[PBEsol] Ba3SSe2 in P-3m1, on the lattice of Pb3SSe2: mean distance to the nearest neighbour = 3.005 Å, mean distance from the Ba site to its 6 nearest neighbours = 3.018 Å
[AM05] Ti3Cu2Zn in P4/mmm (remark: doubtful: it includes the strain energy of another functional's geometry): energy of formation = -0.1 eV per atom
[LDA] Ta2RuN in P-6m2: density of states within about 0.2 eV of the Fermi level = 0.876 states/eV per atom, mean Fermi velocity = 3.010 10⁵ m/s
[r2SCAN] Hg4S2SeTe in Cm: bulk modulus = 46 GPa
[optB88-vdW] Ti3MoC2N2 in Cmmm (remark: doubtful: it includes the strain energy of another functional's geometry): energy of formation = -1.2 eV per atom
[HSE06] TaNb2N in Cmmm, on the lattice of TaCr2N: lowest optical phonon at the zone centre (negative if imaginary) = 167.3 cm⁻¹
[r2SCAN] Mn3Pt2 in P4/mmm, uniaxial strain ∥ [100]: -2% (remark: not the ground state; doubtful): energy relative to the unstrained cell = 3.139 meV/atom, uniaxial stress, positive in tension = -3.225 GPa
[r2SCAN] Cu2Al2SSe3 in C2: mean electron mass = 0.18 electron masses